{"compound": "monoclinic SrMgO4", "space_group": "C2", "method": "HSE", "theoretical Eg [eV]": 4.98}